Formula  Symmetry  Functional  Remark  Result
Ca₂O₅Te  C2/c, #15  HSEsol  -  computed widest gap near the Fermi level 4.103 eV; computed gap between filled and empty levels 4.103 eV
Ir10CoAu  C2/m  WC  doubtful: it includes the strain energy of another functional's geometry  energy of mixing from Ir5Au and Ir5Co in the Cmmm structure 23.72 meV/atom